DFT results

Au<sub>3</sub>In<sub>2</sub>Sn (space group Immm) | DFT-r2SCAN | bandwidth of hyperbolic dispersion 0.00 eV | ⟨ε<sub>2</sub>^inter⟩ (800–2500 nm) 39
Y<sub>2</sub>Pt<sub>4</sub>AlSn<sub>3</sub> (space group P-4m2) | DFT-r2SCAN | bandwidth of hyperbolic dispersion 0.00 eV | ⟨ε<sub>2</sub>^inter⟩ (800–2500 nm) 28
MgRh<sub>8</sub> (space group I4/mmm) | DFT-r2SCAN | bandwidth of hyperbolic dispersion 0.00 eV | ⟨ε<sub>2</sub>^inter⟩ (800–2500 nm) 97
Y<sub>2</sub>MgPt<sub>4</sub>Si<sub>3</sub> (space group P-4m2) | DFT-r2SCAN | bandwidth of hyperbolic dispersion 0.00 eV | ⟨ε<sub>2</sub>^inter⟩ (800–2500 nm) 31
Sr<sub>2</sub>Au<sub>2</sub>Ga (space group C2/c) | DFT-r2SCAN | bandwidth of hyperbolic dispersion 0.00 eV | ⟨ε<sub>2</sub>^inter⟩ (800–2500 nm) 41
Hf<sub>2</sub>RhAu (space group P4/mmm) | DFT-r2SCAN | bandwidth of hyperbolic dispersion 0.00 eV | ⟨ε<sub>2</sub>^inter⟩ (800–2500 nm) 40
Sc<sub>5</sub>TiNi<sub>6</sub> (space group Immm) | DFT-r2SCAN | bandwidth of hyperbolic dispersion 0.00 eV | ⟨ε<sub>2</sub>^inter⟩ (800–2500 nm) 18
Ca<sub>2</sub>Au<sub>7</sub>Ge<sub>2</sub> (space group C2/m) | DFT-r2SCAN | bandwidth of hyperbolic dispersion 0.00 eV | ⟨ε<sub>2</sub>^inter⟩ (800–2500 nm) 45
Rh<sub>6</sub>PdPt (space group C2/m) | DFT-r2SCAN | bandwidth of hyperbolic dispersion 0.00 eV | ⟨ε<sub>2</sub>^inter⟩ (800–2500 nm) 79
IrPt5Zn6 (space group P2/m) | DFT-r2SCAN | bandwidth of hyperbolic dispersion 0.00 eV | ⟨ε<sub>2</sub>^inter⟩ (800–2500 nm) 19
La2PdGa3Ge4 (space group P-4m2) | DFT-r2SCAN | bandwidth of hyperbolic dispersion 0.00 eV | ⟨ε<sub>2</sub>^inter⟩ (800–2500 nm) 40
CaAgAu4In2 (space group R-3m) | DFT-r2SCAN | bandwidth of hyperbolic dispersion 0.00 eV | ⟨ε<sub>2</sub>^inter⟩ (800–2500 nm) 45